low-density non-crystalline InGaZnO₄ (mass density 5.53 g/cm³), In atom (bonded to 4 O; to 5 O without the defect; 2.06 Å from the defect) at an O vacancy (charge +2; the missing O was bonded to 1 In and 2 Ga; nearest metals In at 2.1 Å, Ga at 2.6 Å, Ga at 2.6 Å, In at 3.3 Å and Zn at 3.4 Å) by HSE06 on r2SCAN geometries (remark: such values missed their lab check, which had only other elements; a learned potential made the glass; the sign means little, as η is near 1) → QCC C_Q for In-115 -451 MHz